Relaxed structures from a DFT study of Zn on Si's site at the Lomer edge dislocation in Si (Fd-3m)

They can include metastable forms and reference structures, such as a clean host or a free molecule. Learned potentials proposed many of the starting structures, and made any amorphous part.

The defect in the dipole's cell (Si559Zn, charge -1, net moment 1 μB), relaxed in r2SCAN:
560
Lattice="19.118 -19.3038 -1.9265 19.1181 19.3038 1.9234 0 0 15.3992" pbc="T T T"
Si 19.196 -17.248 -0.002
Si 21.214 -15.865 -0.002
Si 17.386 -15.842 -0.002
Si 15.893 -11.678 -0.002
Si 19.628 -11.736 -0.002
Si 23.469 -11.729 -0.003
Si 12.122 -11.561 -0.002
Si 25.449 -10.364 -0.002
Si 14.046 -10.295 -0.002
Si 17.783 -10.315 -0.002
Si 21.551 -10.341 -0.003
Si 8.274 -6.475 -0.001
Si 12.116 -6.473 -0.001
Si 15.83 -6.305 -0.001
Si 19.542 -6.178 -0.002
Si 23.405 -6.152 -0.003
Si 27.356 -6.026 -0.003
Si 31.278 -6.037 -0.002
Si 10.194 -5.239 -0.001
Si 6.491 -5.025 -0.001
Si 13.899 -5.023 -0.001
Si 17.582 -4.809 -0.002
Si 21.407 -4.783 -0.002
Si 25.297 -4.723 -0.003
Si 33.34 -4.739 -0.002
Si 29.325 -4.57 -0.002
Si 9.002 -1.245 -0.001
Si 11.384 -1.245 0
Si 5.41 -0.766 0
Si 14.974 -0.762 -0.001
Si 1.54 -0.709 0
Si 18.848 -0.694 -0.002
Si 35.904 -0.665 -0.003
Si 22.698 -0.612 -0.006
Si 26.696 -0.62 -0.002
Si 31.959 -0.543 -0.002
Si 18.848 -18.592 1.923
Si 17.577 -14.484 1.923
Si 21.394 -14.494 1.923
Si 19.53 -13.105 1.923
Si 23.395 -13.133 1.922
Si 15.825 -12.99 1.924
Si 10.191 -9.018 1.921
Si 14.05 -9.009 1.923
Si 17.787 -8.977 1.922
Si 21.554 -8.948 1.921
Si 25.451 -8.927 1.922
Si 29.313 -8.924 1.922
Si 8.261 -7.751 1.924
Si 12.123 -7.75 1.923
Si 15.893 -7.62 1.923
Si 19.631 -7.552 1.92
Si 23.472 -7.559 1.92
Si 27.379 -7.477 1.921
Si 10.195 -3.993 1.924
Si 6.584 -3.723 1.924
Si 13.807 -3.721 1.924
Si 17.396 -3.45 1.922
Si 21.237 -3.403 1.917
Si 25.186 -3.32 1.92
Si 33.467 -3.34 1.923
Si 29.332 -3.127 1.941
Si 8.505 -2.479 1.924
Si 11.883 -2.479 1.924
Si 4.987 -2.1 1.925
Si 15.403 -2.096 1.923
Si 19.206 -2.04 1.92
Si 23.082 -1.971 1.905
Si 35.572 -2.02 1.922
Si 27.116 -1.909 1.919
Si 31.572 -1.897 1.924
Si 7.938 1.896 1.924
Si 12.446 1.896 1.924
Si 3.937 2.022 1.925
Si 16.446 2.026 1.924
Si 24.035 2.045 1.917
Si 20.306 2.071 1.927
Si 34.516 2.101 1.921
Si 27.604 2.453 1.904
Si 30.997 2.482 1.923
Si 10.192 3.111 1.924
Si 6.043 3.344 1.924
Si 14.341 3.344 1.925
Si 18.287 3.441 1.925
Si 22.124 3.47 1.949
Si 25.654 3.663 1.919
Si 32.919 3.725 1.925
Si 29.289 3.977 1.919
Si 8.257 7.487 1.924
Si 12.13 7.485 1.924
Si 16.037 7.57 1.924
Si 19.877 7.561 1.922
Si 23.612 7.612 1.921
Si 27.373 7.732 1.918
Si 10.195 8.929 1.924
Si 14.059 8.934 1.924
Si 17.956 8.956 1.923
Si 21.725 8.979 1.923
Si 25.454 9.002 1.922
Si 29.304 9.002 1.92
Si 23.681 12.991 1.923
Si 16.112 13.138 1.924
Si 19.977 13.107 1.924
Si 18.114 14.497 1.924
Si 21.929 14.486 1.923
Si 19.197 -17.248 3.848
Si 21.214 -15.865 3.848
Si 17.387 -15.841 3.848
Si 15.895 -11.677 3.848
Si 19.628 -11.736 3.847
Si 23.469 -11.729 3.847
Si 12.123 -11.56 3.846
Si 25.449 -10.364 3.847
Si 14.047 -10.295 3.847
Si 17.784 -10.314 3.847
Si 21.551 -10.341 3.846
Si 8.274 -6.475 3.849
Si 12.114 -6.475 3.848
Si 15.828 -6.307 3.847
Si 19.537 -6.182 3.843
Si 23.401 -6.157 3.846
Si 27.354 -6.03 3.847
Si 10.194 -5.24 3.849
Si 6.491 -5.025 3.849
Si 13.897 -5.024 3.848
Si 17.58 -4.81 3.846
Si 21.403 -4.791 3.841
Si 25.292 -4.728 3.84
Si 33.339 -4.739 3.848
Si 9.003 -1.245 3.849
Si 11.385 -1.245 3.85
Si 5.41 -0.766 3.85
Si 14.978 -0.763 3.848
Si 1.539 -0.709 3.85
Si 18.852 -0.703 3.848
Si 35.902 -0.665 3.847
Si 26.663 -0.546 3.834
Si 31.96 -0.542 3.846
Si 7.545 0.544 3.849
Si 12.841 0.545 3.849
Si 3.603 0.668 3.85
Si 16.785 0.671 3.848
Si 20.662 0.717 3.845
Si 34.094 0.767 3.847
Si 28.117 1.245 3.842
Si 30.499 1.245 3.846
Si 10.192 4.574 3.849
Si 6.169 4.743 3.849
Si 14.216 4.742 3.85
Si 18.109 4.812 3.85
Si 25.605 5.001 3.83
Si 33.016 5.026 3.848
Si 29.304 5.23 3.841
Si 8.231 6.038 3.849
Si 12.155 6.037 3.849
Si 23.682 6.301 3.847
Si 27.381 6.462 3.846
Si 31.225 6.467 3.845
Si 17.955 10.348 3.849
Si 21.724 10.317 3.847
Si 25.456 10.289 3.846
Si 14.059 10.369 3.849
Si 16.039 11.735 3.849
Si 19.881 11.74 3.849
Si 23.614 11.678 3.848
Si 12.135 11.82 3.85
Si 22.118 15.843 3.848
Si 18.294 15.868 3.849
Si 20.31 17.251 3.848
Si 31.282 -6.044 3.854
Si 29.329 -4.585 3.854
Si 22.733 -0.654 3.852
Si 24.528 0.797 3.858
Si 21.911 4.829 3.856
Si 16.108 6.169 3.85
Si 19.968 6.207 3.856
Si 18.848 -18.592 5.773
Si 17.578 -14.484 5.773
Si 21.394 -14.494 5.772
Si 19.53 -13.104 5.772
Si 23.395 -13.132 5.772
Si 15.825 -12.99 5.773
Si 10.192 -9.017 5.775
Si 14.049 -9.01 5.773
Si 17.786 -8.977 5.771
Si 21.553 -8.949 5.771
Si 25.45 -8.929 5.772
Si 29.312 -8.924 5.773
Si 8.262 -7.75 5.774
Si 12.123 -7.75 5.774
Si 15.893 -7.621 5.772
Si 19.63 -7.554 5.769
Si 23.47 -7.562 5.771
Si 27.376 -7.479 5.771
Si 10.193 -3.994 5.774
Si 6.583 -3.723 5.774
Si 13.805 -3.723 5.774
Si 17.391 -3.456 5.772
Si 21.218 -3.432 5.772
Si 25.166 -3.337 5.77
Si 33.462 -3.34 5.772
Si 29.313 -3.112 5.771
Si 8.505 -2.479 5.774
Si 11.882 -2.479 5.774
Si 4.986 -2.1 5.775
Si 15.401 -2.098 5.773
Si 19.2 -2.049 5.772
Si 23.057 -2.015 5.77
Si 35.569 -2.019 5.772
Si 27.059 -1.887 5.765
Si 31.567 -1.893 5.772
Si 7.938 1.896 5.774
Si 12.449 1.895 5.774
Si 3.937 2.022 5.774
Si 16.451 2.023 5.774
Si 20.311 2.056 5.772
Si 24.104 2.094 5.787
Si 34.519 2.101 5.771
Si 27.619 2.476 5.769
Si 30.999 2.478 5.771
Si 10.193 3.111 5.774
Si 6.043 3.344 5.774
Si 14.343 3.343 5.774
Si 18.293 3.438 5.773
Si 22.119 3.464 5.774
Si 25.697 3.722 5.771
Si 32.92 3.723 5.772
Si 29.308 3.991 5.771
Si 8.257 7.487 5.774
Si 12.13 7.485 5.774
Si 16.036 7.571 5.775
Si 19.873 7.57 5.778
Si 23.614 7.618 5.77
Si 27.378 7.741 5.77
Si 10.194 8.929 5.774
Si 14.058 8.935 5.775
Si 17.952 8.962 5.777
Si 21.725 8.982 5.773
Si 25.456 9.007 5.773
Si 29.309 9.008 5.771
Si 23.681 12.991 5.772
Si 16.112 13.138 5.774
Si 19.977 13.107 5.774
Si 18.114 14.497 5.774
Si 21.929 14.486 5.773
Si 19.197 -17.247 7.698
Si 21.214 -15.865 7.697
Si 17.388 -15.84 7.698
Si 15.895 -11.676 7.698
Si 19.628 -11.736 7.698
Si 23.468 -11.729 7.697
Si 12.123 -11.56 7.701
Si 25.448 -10.365 7.697
Si 14.047 -10.294 7.699
Si 17.784 -10.313 7.697
Si 21.551 -10.341 7.697
Si 8.273 -6.475 7.7
Si 12.113 -6.475 7.7
Si 15.826 -6.309 7.698
Si 19.532 -6.191 7.697
Si 23.399 -6.161 7.697
Si 27.351 -6.031 7.697
Si 31.276 -6.035 7.697
Si 10.193 -5.24 7.699
Si 6.491 -5.025 7.7
Si 13.896 -5.025 7.699
Si 17.578 -4.813 7.698
Si 21.395 -4.803 7.697
Si 25.29 -4.733 7.697
Si 33.337 -4.738 7.698
Si 29.315 -4.569 7.697
Si 9.003 -1.245 7.699
Si 11.385 -1.245 7.699
Si 5.41 -0.766 7.7
Si 14.978 -0.764 7.698
Si 1.539 -0.709 7.699
Si 18.852 -0.707 7.698
Si 22.728 -0.664 7.696
Si 35.902 -0.665 7.697
Si 26.667 -0.545 7.698
Si 31.958 -0.542 7.697
Si 7.545 0.544 7.699
Si 12.842 0.544 7.699
Si 3.603 0.668 7.699
Si 16.786 0.669 7.698
Si 20.661 0.714 7.697
Si 24.534 0.771 7.699
Si 34.094 0.768 7.697
Si 28.119 1.248 7.697
Si 30.501 1.248 7.698
Si 10.193 4.573 7.699
Si 6.169 4.743 7.699
Si 14.218 4.741 7.699
Si 18.112 4.808 7.698
Si 21.926 4.817 7.699
Si 25.609 5.021 7.698
Si 33.016 5.025 7.697
Si 29.311 5.236 7.697
Si 8.231 6.038 7.698
Si 12.155 6.036 7.699
Si 16.111 6.167 7.698
Si 19.975 6.199 7.699
Si 23.682 6.309 7.698
Si 27.39 6.471 7.698
Si 31.23 6.472 7.697
Si 21.726 10.317 7.699
Si 25.457 10.291 7.698
Si 14.06 10.367 7.701
Si 17.952 10.353 7.699
Si 16.036 11.738 7.699
Si 19.881 11.74 7.699
Si 23.614 11.679 7.698
Si 12.136 11.816 7.702
Si 22.117 15.843 7.698
Si 18.291 15.869 7.699
Si 20.309 17.251 7.698
Si 18.848 -18.592 9.623
Si 17.577 -14.484 9.623
Si 21.394 -14.494 9.623
Si 19.53 -13.104 9.623
Si 23.395 -13.132 9.622
Si 15.825 -12.989 9.623
Si 10.191 -9.018 9.627
Si 14.049 -9.009 9.625
Si 17.785 -8.978 9.624
Si 21.553 -8.95 9.623
Si 25.45 -8.93 9.622
Si 29.313 -8.925 9.621
Si 8.261 -7.751 9.625
Si 12.123 -7.75 9.625
Si 15.893 -7.621 9.624
Si 19.629 -7.555 9.625
Si 23.471 -7.562 9.623
Si 27.377 -7.479 9.622
Si 10.194 -3.994 9.624
Si 6.583 -3.723 9.624
Si 13.805 -3.722 9.624
Si 17.391 -3.456 9.623
Si 21.218 -3.432 9.622
Si 25.166 -3.337 9.623
Si 33.462 -3.34 9.623
Si 29.313 -3.112 9.624
Si 8.505 -2.478 9.624
Si 11.882 -2.479 9.624
Si 4.986 -2.099 9.625
Si 15.401 -2.098 9.623
Si 19.2 -2.049 9.624
Si 23.057 -2.016 9.622
Si 35.569 -2.019 9.622
Si 27.059 -1.887 9.629
Si 31.567 -1.893 9.623
Si 7.938 1.896 9.624
Si 12.449 1.895 9.623
Si 3.937 2.023 9.624
Si 16.451 2.023 9.623
Si 20.311 2.056 9.622
Si 24.104 2.094 9.611
Si 34.519 2.101 9.622
Si 27.619 2.476 9.626
Si 30.999 2.478 9.625
Si 10.193 3.111 9.624
Si 6.043 3.344 9.624
Si 14.344 3.343 9.624
Si 18.292 3.439 9.623
Si 22.119 3.464 9.623
Si 25.697 3.722 9.626
Si 32.92 3.724 9.622
Si 29.308 3.991 9.624
Si 8.256 7.486 9.623
Si 12.13 7.484 9.623
Si 16.038 7.569 9.623
Si 19.873 7.57 9.62
Si 23.615 7.617 9.626
Si 27.377 7.739 9.628
Si 10.194 8.928 9.623
Si 14.06 8.931 9.623
Si 17.952 8.962 9.621
Si 21.726 8.981 9.624
Si 25.456 9.007 9.623
Si 29.308 9.007 9.625
Si 23.681 12.992 9.624
Si 16.11 13.139 9.625
Si 19.976 13.108 9.624
Si 18.113 14.498 9.624
Si 21.929 14.486 9.624
Si 19.196 -17.247 11.548
Si 21.214 -15.865 11.547
Si 17.386 -15.842 11.548
Si 15.894 -11.677 11.549
Si 19.628 -11.736 11.548
Si 23.469 -11.729 11.547
Si 25.449 -10.364 11.548
Si 14.046 -10.295 11.549
Si 17.783 -10.315 11.549
Si 21.551 -10.341 11.548
Si 8.273 -6.475 11.55
Si 12.115 -6.473 11.549
Si 15.829 -6.306 11.549
Si 23.402 -6.158 11.548
Si 27.354 -6.031 11.546
Si 31.283 -6.044 11.54
Si 10.194 -5.24 11.549
Si 6.491 -5.025 11.549
Si 13.898 -5.023 11.549
Si 17.581 -4.81 11.549
Si 33.34 -4.74 11.547
Si 29.329 -4.585 11.541
Si 9.003 -1.245 11.549
Si 11.385 -1.245 11.549
Si 5.41 -0.765 11.549
Si 14.978 -0.763 11.548
Si 1.539 -0.709 11.549
Si 18.852 -0.703 11.547
Si 22.732 -0.655 11.541
Si 35.902 -0.665 11.547
Si 31.96 -0.542 11.548
Si 7.545 0.545 11.549
Si 12.841 0.545 11.549
Si 3.603 0.669 11.549
Si 16.785 0.671 11.549
Si 20.662 0.717 11.55
Si 24.528 0.795 11.539
Si 34.094 0.768 11.547
Si 10.192 4.573 11.549
Si 6.168 4.743 11.549
Si 14.216 4.742 11.548
Si 18.109 4.811 11.547
Si 21.911 4.828 11.541
Si 33.016 5.027 11.546
Si 8.23 6.038 11.549
Si 12.154 6.036 11.548
Si 16.108 6.168 11.548
Si 19.968 6.206 11.541
Si 23.683 6.3 11.549
Si 31.226 6.467 11.549
Si 17.955 10.347 11.549
Si 21.724 10.316 11.549
Si 25.456 10.289 11.55
Si 14.061 10.366 11.546
Si 16.039 11.734 11.549
Si 19.881 11.739 11.548
Si 23.614 11.678 11.548
Si 12.137 11.816 11.545
Si 22.117 15.843 11.548
Si 18.291 15.869 11.549
Si 20.309 17.251 11.548
Si 12.123 -11.56 11.55
Si 19.537 -6.183 11.55
Si 21.402 -4.792 11.553
Si 25.292 -4.729 11.553
Si 26.664 -0.546 11.561
Si 28.117 1.245 11.552
Si 30.499 1.246 11.55
Si 25.604 4.998 11.569
Si 29.305 5.231 11.554
Si 27.38 6.46 11.552
Si 22.123 3.469 13.449
Si 18.849 -18.592 13.473
Si 17.577 -14.484 13.473
Si 21.393 -14.494 13.472
Si 19.529 -13.105 13.472
Si 23.395 -13.133 13.472
Si 15.823 -12.992 13.473
Si 10.192 -9.017 13.474
Si 14.05 -9.009 13.473
Si 17.787 -8.977 13.474
Si 21.554 -8.948 13.473
Si 25.451 -8.927 13.472
Si 29.313 -8.924 13.472
Si 8.261 -7.751 13.474
Si 12.123 -7.75 13.474
Si 15.894 -7.62 13.474
Si 19.631 -7.552 13.474
Si 23.472 -7.559 13.474
Si 27.379 -7.477 13.473
Si 10.194 -3.993 13.474
Si 6.584 -3.723 13.474
Si 13.807 -3.72 13.473
Si 17.396 -3.45 13.473
Si 21.236 -3.405 13.476
Si 25.186 -3.32 13.473
Si 33.467 -3.341 13.472
Si 29.332 -3.127 13.454
Si 8.505 -2.479 13.473
Si 11.883 -2.478 13.474
Si 4.987 -2.099 13.474
Si 15.403 -2.096 13.473
Si 19.206 -2.04 13.476
Si 23.081 -1.974 13.486
Si 35.572 -2.02 13.472
Si 27.116 -1.91 13.475
Si 31.572 -1.898 13.471
Si 7.937 1.896 13.474
Si 12.446 1.896 13.473
Si 3.936 2.023 13.474
Si 16.446 2.026 13.473
Si 24.032 2.041 13.48
Si 20.305 2.071 13.468
Si 34.516 2.101 13.472
Si 27.605 2.453 13.491
Si 30.997 2.483 13.473
Si 10.192 3.111 13.473
Si 6.042 3.344 13.473
Si 14.34 3.344 13.473
Si 18.286 3.441 13.471
Si 25.653 3.659 13.481
Si 32.919 3.725 13.469
Si 29.289 3.977 13.476
Si 8.257 7.486 13.474
Si 12.13 7.484 13.473
Si 16.037 7.57 13.473
Si 19.877 7.561 13.475
Si 23.612 7.612 13.475
Si 27.373 7.732 13.478
Si 10.194 8.929 13.473
Si 14.059 8.934 13.473
Si 17.956 8.956 13.474
Si 21.725 8.979 13.473
Si 25.454 9.002 13.474
Si 29.304 9.002 13.475
Si 23.681 12.991 13.473
Si 16.112 13.137 13.473
Si 19.977 13.107 13.473
Si 18.114 14.497 13.473
Si 21.929 14.486 13.473
Si 7.545 0.544 15.399
Si 12.839 0.546 15.398
Si 3.604 0.668 15.399
Si 16.779 0.674 15.398
Si 20.655 0.734 15.397
Zn 24.681 0.76 15.4
Si 34.094 0.764 15.396
Si 28.125 1.191 15.397
Si 30.507 1.25 15.398
Si 10.192 4.574 15.398
Si 6.168 4.743 15.398
Si 14.217 4.741 15.399
Si 18.11 4.81 15.398
Si 21.926 4.801 15.399
Si 25.592 4.979 15.399
Si 33.013 5.024 15.397
Si 29.303 5.229 15.397
Si 8.231 6.038 15.398
Si 12.155 6.036 15.398
Si 16.11 6.168 15.399
Si 19.981 6.19 15.398
Si 23.679 6.294 15.398
Si 27.37 6.444 15.398
Si 31.224 6.466 15.397
Si 17.955 10.347 15.398
Si 21.724 10.316 15.398
Si 25.456 10.288 15.398
Si 14.059 10.369 15.398
Si 16.039 11.735 15.398
Si 19.881 11.739 15.398
Si 23.613 11.678 15.398
Si 12.135 11.82 15.398
Si 22.118 15.843 15.398
Si 18.293 15.868 15.398
Si 20.31 17.251 15.398
